Computed values

| compound | system | functional | remark | result |
|---|---|---|---|---|
| aqueous cleavage of the Si-O bond of Si-OH at a corner of the cage Si4O6, whose other corners bear H (a cluster model of SiO2) by F⁻ | 3 extra explicit H2O, [etchant] = 1 M, associative alternative to the lowest pathway found | LC-ωPBE-D3(BJ)/SMD//B3LYP-D4 | this method missed its lab check | Gibbs energy of activation at 25 °C taken as the largest increase from the reactants or any preceding minimum 124.4 kJ/mol |
| Si–F bond-breaking reaction of Si(OH)3-F with water in the aqueous phase | alt. to lowest path found, associative mechanism, pure H₂O, 2 additional explicit H₂O | LC-ωPBE-D3(BJ)/SMD//B3LYP-D4 | this method missed its lab check | Gibbs energy of activation at 25 °C taken as the largest increase from the reactants or any preceding minimum 84.2 kJ/mol |
| the aqueous cleavage of the Si-Si bond of Si(OH)3-SiH(SiH3)2 (a cluster model of silicon) by water | 3 further explicit waters, in pure water, an alternative to the lowest path found, associative path | PBE0-D3(BJ)/SMD//B3LYP-D4 | this method missed its lab check | Gibbs energy of activation at 25 °C taken as the largest increase from the reactants or any preceding minimum 86.7 kJ/mol |
| the aqueous cleavage of the In-O bond of InCl2(H2O)-OIn(OH)2(H2O) (a cluster model of In2O3) by F⁻ | 3 further explicit waters, etchant at 1 mol/L, a path on which the metal first binds the new group | ωB97M-V/SMD//B3LYP-D4 | this method missed its lab check; the metal has fewer neighbors than in many solids, so may react far more easily than its film; the metal may hold too few waters; ωB97M-V's barriers on metals are below measured ones; forms with a further bridge, which can be much lower, were left out | Gibbs energy of activation at 25 °C taken as the largest increase from the reactants or any preceding minimum 41.6 kJ/mol; common logarithm of the transition-state theory (TST) rate per bond per second in 1 molar etchant at 25 °C 5.5 |
| Ge–O bond-breaking reaction between OH⁻ and GeF3-OSi(OH)3 (germanium silicate in the cluster approximation) under aqueous conditions | 3 extra explicit H2O, [etchant] = 1 M, associative alternative to the lowest pathway found | ωB97M-V/SMD//B3LYP-D4 | this method missed its lab check; rough, as a constrained structure stands in for a saddle | Gibbs energy of activation at 25 °C taken as the largest increase from the reactants or any preceding minimum 39.6 kJ/mol |
| Hf-O bond cleavage in the Hf(OH)3-OTi(OH)3 cluster model of doped or mixed HfO2 by HCl in aqueous solution | with 3 extra explicit solvent waters and 1 molar etchant (already assembled), an alternative to the lowest-lying pathway found, new ligand first attaches to the metal center | PBE0-D3(BJ)/SMD//B3LYP-D4 | this method missed its lab check; the metal has fewer neighbors than in many solids, so may react far more easily than its film; the metal may hold too few waters; ωB97M-V's barriers on metals are below measured ones; forms with a further bridge, which can be much lower, were left out | Gibbs energy of activation at 25 °C taken as the largest increase from the reactants or any preceding minimum 78.4 kJ/mol |
| HF2⁻ attack, with NH4⁺ present, on the B-O bond of the BSG cluster B(OH)F-OSi(OH)3 in water | 3 additional explicit water molecules, 1 M preassociated etchant, alternative associative pathway, not the lowest path found | ωB97M-V/C-PCM//B3LYP-D4 | this method missed its lab check | Gibbs energy of activation at 25 °C taken as the largest increase from the reactants or any preceding minimum 48.5 kJ/mol |
| SiON wet-etch step in which HF and H3O⁺ jointly cleave the Si-O bond of the model cluster Si(OH)3-OSi(NH2)3 in water | 3 additional explicit water molecules, 1 M preassociated etchant, alternative associative pathway, not the lowest path found | r2SCAN-D4/SMD//B3LYP-D4 | this method missed its lab check | Gibbs energy of activation at 25 °C taken as the largest increase from the reactants or any preceding minimum 34.8 kJ/mol |
| aq. HO2⁻ oxidation of GeF3-SnH3 (Ge-Sn bond, cluster model for GeSn) | 3 additional explicit water molecules, 1 M etchant, stepwise oxidation | LC-ωPBE-D3(BJ)/SMD//B3LYP-D4 | this method missed its lab check; another path, with a much lower barrier, may be taken instead; a lower path may exist | Gibbs free energy barrier at 25 °C (largest rise from the reactants or any preceding minimum, including off-path minima) 105.7 kJ/mol; common logarithm of the transition-state theory (TST) rate per bond per second in 1 molar etchant at 25 °C -5.7 |
| Si-O bond breaking by NH3(aq) in SiO2 modeled as a Si(OSiH3)3-OH cluster | 3 extra explicit H2O, [etchant] = 1 M, associative alternative to the lowest pathway found | r2SCAN-D4/SMD//B3LYP-D4 | this method missed its lab check | Gibbs energy of activation at 25 °C taken as the largest increase from the reactants or any preceding minimum 118.9 kJ/mol |
| aqueous oxidation of the Si-H bond of Si(SiH3)2(OH)-H (a cluster model of silicon) by H2O2 with F⁻ | stepwise oxidation mechanism, with 3 additional explicit waters, etchant as a preformed complex at 1 M | PBE0-D3(BJ)/SMD//B3LYP-D4 | this method missed its lab check | Gibbs energy of activation at 25 °C taken as the largest increase from the reactants or any preceding minimum 79.1 kJ/mol; common logarithm of the transition-state theory (TST) rate per bond per second with 1 molar pre-associated etchant at 25 °C -1.1 |
| cleavage of the B–O bond in the borosilicate glass model cluster B(OH)2–OSi(OH)3 by aqueous F⁻ | 1 additional explicit water molecule(s), etchant 1 mol/L, associative pathway | r2SCAN-D4/SMD//B3LYP-D4 | this method missed its lab check; with so few waters the barrier may be far off | Gibbs energy of activation at 25 °C taken as the largest increase from the reactants or any preceding minimum 75.5 kJ/mol; common logarithm of the transition-state theory (TST) rate per bond per second in 1 molar etchant at 25 °C -0.4 |
| Ge–N bond-breaking step in wet etching of surface-oxidized germanium nitride by aqueous H2O2 (GeF3-NH2 cluster, no O–O scission) | 3 additional explicit water molecules, 1 M etchant, associative mechanism | ωB97M-V/C-PCM//B3LYP-D4 | this method missed its lab check | Gibbs energy of activation at 25 °C taken as the largest increase from the reactants or any preceding minimum 87.1 kJ/mol; common logarithm of the transition-state theory (TST) rate per bond per second in 1 molar etchant at 25 °C -2.5 |
| the aqueous cleavage of the Zr-O bond of ZrF3-OSi(OH)3 (a cluster model of a silicate of Zr) by HF with H3O⁺ | 3 further explicit waters, etchant at 1 mol/L, its parts already together, an alternative to the lowest path found, a path on which the metal first binds the new group | ωB97M-V/C-PCM//B3LYP-D4 | this method missed its lab check; the metal has fewer neighbors than in many solids, so may react far more easily than its film; the metal may hold too few waters; ωB97M-V's barriers on metals are below measured ones; forms with a further bridge, which can be much lower, were left out | Gibbs energy of activation at 25 °C taken as the largest increase from the reactants or any preceding minimum 25.2 kJ/mol |
| wet-etch step in which aqueous F⁻ breaks the Si-O bond of the SiO2 cluster model Si(OH)2F-OSi(OH)3 | 1 additional explicit water molecule(s), etchant 1 mol/L, associative pathway | ωB97M-V/SMD//B3LYP-D4 | this method missed its lab check; with so few waters the barrier may be far off | Gibbs energy of activation at 25 °C taken as the largest increase from the reactants or any preceding minimum 66.8 kJ/mol; common logarithm of the transition-state theory (TST) rate per bond per second in 1 molar etchant at 25 °C 1.1; log k_2 (Eyring, per bond, k_2 in M⁻¹ s⁻¹, 25 °C, infinite dilution) 9.6 |
| Si–C bond cleavage by HF in the low-k organosilicate cluster model Si(OH)3-CH3 in aqueous solution | 6 extra explicit H2O, [etchant] = 1 M, associative alternative to the lowest pathway found | ωB97M-V/C-PCM//B3LYP-D4 | this method missed its lab check | Gibbs energy of activation at 25 °C taken as the largest increase from the reactants or any preceding minimum 175.3 kJ/mol |
| Si–Si bond cleavage by aqueous NH2O⁻ at the (111)-like SiH-Si corner site of the H-terminated Si10 cage cluster | 3 additional explicit water molecules, 1 M etchant, associative mechanism | ωB97M-V/SMD//B3LYP-D4 | this method missed its lab check | Gibbs energy of activation at 25 °C taken as the largest increase from the reactants or any preceding minimum 69.2 kJ/mol; common logarithm of the transition-state theory (TST) rate per bond per second in 1 molar etchant at 25 °C 0.7; log k_2 (Eyring, per bond, k_2 in M⁻¹ s⁻¹, 25 °C, infinite dilution) 0.7 |
| H3PO4-mediated Si–N bond cleavage in the Si(OH)3-NHSi(NH2)3 cluster model of SiN_x in water | 3 extra explicit H2O, [etchant] = 1 M, associative alternative to the lowest pathway found | ωB97M-V/C-PCM//B3LYP-D4 | this method missed its lab check; ωB97M-V's Si-N barriers are far below those from measured etch rates | Gibbs energy of activation at 25 °C taken as the largest increase from the reactants or any preceding minimum 67.8 kJ/mol |
| H3O⁺-assisted cleavage of the Si–O bond by H3PO4 in water for the Si(OSiH3)(OH)2-OH cluster model of SiO2 | 3 extra explicit H2O, [preassociated etchant] = 1 M, associative mechanism | r2SCAN-D4/SMD//B3LYP-D4 | this method missed its lab check | Gibbs energy of activation at 25 °C taken as the largest increase from the reactants or any preceding minimum 66.7 kJ/mol; common logarithm of the transition-state theory (TST) rate per bond per second with 1 molar pre-associated etchant at 25 °C 1.1 |
| aqueous Mo-O scission with OH⁻ as the etching species (MoO2(OH)-OMoO2OH cluster for MoO3) | 4 extra explicit H2O, [etchant] = 1 M, hydrolysis pathway | ωB97M-V/SMD//B3LYP-D4 | this method missed its lab check; the metal has fewer neighbors than in many solids, so may react far more easily than its film; the metal may hold too few waters; ωB97M-V's barriers on metals are below measured ones; forms with a further bridge, which can be much lower, were left out | Gibbs energy of activation at 25 °C taken as the largest increase from the reactants or any preceding minimum 38.1 kJ/mol; common logarithm of the transition-state theory (TST) rate per bond per second in 1 molar etchant at 25 °C 6.1 |
| breaking of the Sn–O bond in the SnO2 model compound Sn(OH)3-OSn(OH)3 by ethanoic acid under aqueous conditions | with 3 extra explicit water molecules and 1 M etchant, route where the new group first attaches to the metal | r2SCAN-D4/SMD//B3LYP-D4 | this method missed its lab check; the metal has fewer neighbors than in many solids, so may react far more easily than its film; the metal may hold too few waters; ωB97M-V's barriers on metals are below measured ones; forms with a further bridge, which can be much lower, were left out | Gibbs free energy barrier at 25 °C (largest rise from the reactants or any preceding minimum, including off-path minima) 48.2 kJ/mol; common logarithm of the transition-state theory (TST) rate per bond per second in 1 molar etchant at 25 °C 4.3 |
| the aqueous cleavage of the Ta-O bond of TaO(OH)2-OTaO(OH)2 (a cluster model of Ta2O5) by H3PO4 | 3 further explicit waters, etchant at 1 mol/L, a path on which the metal first binds the new group | LC-ωPBE-D3(BJ)/SMD//B3LYP-D4 | this method missed its lab check; the metal has fewer neighbors than in many solids, so may react far more easily than its film; the metal may hold too few waters; ωB97M-V's barriers on metals are below measured ones; forms with a further bridge, which can be much lower, were left out | Gibbs energy of activation at 25 °C taken as the largest increase from the reactants or any preceding minimum 60.2 kJ/mol |
| the aqueous cleavage of the Si-O bond of Si(NH2)2(OH)-OSiH3 (a cluster model of silicon oxynitride) by H3PO4 with H3O⁺ | 3 further explicit waters, etchant at 1 mol/L, its parts already together, associative path | ωB97M-V/C-PCM//B3LYP-D4 | this method missed its lab check; probably overstates the barrier, as another protonated group would leave first | Gibbs energy of activation at 25 °C taken as the largest increase from the reactants or any preceding minimum 52.8 kJ/mol; common logarithm of the transition-state theory (TST) rate per bond per second with 1 molar pre-associated etchant at 25 °C 3.6 |
| reaction of H3PO4 with the SiF2O(SiH2O) ring (a cluster representing strained SiO2) in water that breaks the Si–O bond of SiF2-O | 3 extra explicit H2O, [etchant] = 1 M, associative alternative to the lowest pathway found | ωB97M-V/C-PCM//B3LYP-D4 | this method missed its lab check; rough, as a constrained structure stands in for a saddle | Gibbs energy of activation at 25 °C taken as the largest increase from the reactants or any preceding minimum 39.3 kJ/mol |
| Hf-O bond breaking by HCl(aq) in HfO2 modeled as a HfF3-OHf(OH)3 cluster | 3 additional explicit water molecules, 1 M preassociated etchant, incoming ligand binds to the metal first | r2SCAN-D4/SMD//B3LYP-D4 | this method missed its lab check; the metal has fewer neighbors than in many solids, so may react far more easily than its film; the metal may hold too few waters; ωB97M-V's barriers on metals are below measured ones; forms with a further bridge, which can be much lower, were left out | Gibbs energy of activation at 25 °C taken as the largest increase from the reactants or any preceding minimum 60.1 kJ/mol; common logarithm of the transition-state theory (TST) rate per bond per second with 1 molar pre-associated etchant at 25 °C 2.3 |
| scission of the Si-N bond of SiF3-NHSiH3 (a Si3N4 model cluster) by HF2⁻ in aqueous solution | 6 additional explicit water molecules, 1 M etchant, associative mechanism | ωB97M-V/SMD//B3LYP-D4 | this method missed its lab check; rough, as its top isn't a saddle; ωB97M-V's Si-N barriers are far below those from measured etch rates | Gibbs energy of activation at 25 °C taken as the largest increase from the reactants or any preceding minimum 33.3 kJ/mol; common logarithm of the transition-state theory (TST) rate per bond per second in 1 molar etchant at 25 °C 7.0 |
| Si-Si bond cleavage in SiH(SiH3)2-SiH3 (a cluster model of silicon) by HF2⁻ in aqueous solution | 6 additional explicit water molecules, 1 M etchant, associative mechanism | LC-ωPBE-D3(BJ)/SMD//B3LYP-D4 | this method missed its lab check; rough, as its top isn't a saddle | Gibbs energy of activation at 25 °C taken as the largest increase from the reactants or any preceding minimum 144.3 kJ/mol; common logarithm of the transition-state theory (TST) rate per bond per second in 1 molar etchant at 25 °C -12.5 |
| the aqueous cleavage of the As-O bond of As(OH)2-OAs(OH)2 (a cluster model of the native oxide of a III-V compound of As) by OH⁻ | 3 further explicit waters, etchant at 1 mol/L, associative path | ωB97M-V/SMD//B3LYP-D4 | this method missed its lab check | Gibbs energy of activation at 25 °C taken as the largest increase from the reactants or any preceding minimum 46.0 kJ/mol; common logarithm of the transition-state theory (TST) rate per bond per second in 1 molar etchant at 25 °C 4.7; log k_2 (Eyring, per bond, k_2 in M⁻¹ s⁻¹, 25 °C, infinite dilution) 6.3 |
| wet-chemical oxidation of the Ge-Ge bond in the germanium model cluster Ge(OH)3-GeH3 by aqueous H2O2 containing HCl | stepwise oxidation mechanism, with 3 additional explicit waters, etchant as a preformed complex at 1 M | PBE0-D3(BJ)/SMD//B3LYP-D4 | this method missed its lab check; a lower path may exist; ωB97M-V's barriers for Ge and SiGe are far above those from measured etch rates | Gibbs energy of activation at 25 °C taken as the largest increase from the reactants or any preceding minimum 112.5 kJ/mol; common logarithm of the transition-state theory (TST) rate per bond per second with 1 molar pre-associated etchant at 25 °C -6.9 |
| aqueous cleavage of the Si-O bond of Si(OH)3-OAs(OH)2 (a cluster model of arsenic-doped oxide) by OH⁻ with N(CH3)4⁺ | 3 extra explicit H2O, [preassociated etchant] = 1 M, associative mechanism | ωB97M-V/SMD//B3LYP-D4 | this method missed its lab check | Gibbs energy of activation at 25 °C taken as the largest increase from the reactants or any preceding minimum 43.6 kJ/mol; common logarithm of the transition-state theory (TST) rate per bond per second with 1 molar pre-associated etchant at 25 °C 5.2 |
| Ge–Ge bond scission by HF2⁻ in water for the germanium model cluster Ge(GeH3)(OH)2–GeH3 | 3 additional explicit water molecules, 1 M etchant, associative mechanism | ωB97M-V/SMD//B3LYP-D4 | this method missed its lab check; ωB97M-V's barriers for Ge and SiGe are far above those from measured etch rates | Gibbs energy of activation at 25 °C taken as the largest increase from the reactants or any preceding minimum 111.0 kJ/mol; common logarithm of the transition-state theory (TST) rate per bond per second in 1 molar etchant at 25 °C -6.7; log k_2 (Eyring, per bond, k_2 in M⁻¹ s⁻¹, 25 °C, infinite dilution) -6.7 |
| Si-Si bond oxidation of SiF3-Si(SiH3)(GeH3)2 (SiGe cluster model) by HO2⁻ in aqueous solution | 3 additional explicit water molecules, 1 M etchant, stepwise oxidation | ωB97M-V/C-PCM//B3LYP-D4 | this method missed its lab check | Gibbs energy of activation at 25 °C taken as the largest increase from the reactants or any preceding minimum 37.1 kJ/mol; common logarithm of the transition-state theory (TST) rate per bond per second in 1 molar etchant at 25 °C 6.3 |